With HSE06 on r2SCAN geometries, we obtain for an O atom (bonded to 2 In and 2 Ga; 3.16 Å from the defect) at interstitial H (charge -1; as a hydroxyl; nearest metals Ga at 2.4 Å, Ga at 2.5 Å, Zn at 2.5 Å, Ga at 2.6 Å and In at 2.7 Å) in amorphous InGaZnO4 (cooled at 3 K/ps) (remark: such values missed their lab check; a learned potential made the glass; metals trap two of the electrons, and in HSE06 such forms are almost never as stable as charge +1; includes a lasting rearrangement of the glass) a ¹⁷O quadrupole coupling constant (C_Q) of 3.72 MHz.

Calculations on H in an interstitial position (H_i) in o-HfO2 (No. 29) (minimum-energy geometry along the jump path) with DFT-PBEsol (remark: a rival form or path lies close; not checked against measurements) yield a lowest eigenvalue of the elastic dipole tensor in charge state +1, with the Fermi level at the VBM (positive for lattice expansion) of -2.0 eV, an intermediate principal value of the elastic dipole tensor (positive = expansive) for charge state +1, Fermi level at the VBM of 2.9 eV and a P1 in the +1 charge state for EF = Ev (elastic dipole principal values ordered P1 ≥ P2 ≥ P3, positive for dilatation of the crystal) of 4.8 eV.